Calculated properties

L11 PtCu by PBEsol → DOS within ~0.2 eV of E_F 0.429 states/eV per atom, avg. Fermi velocity v_F 7.348 10⁵ m/s